Simulation summary

DFT (r2SCAN) run on rhombohedral WLiCl6 (space group R3, #146) finished: QTAIM atomic charge q(Cl) = -0.54 e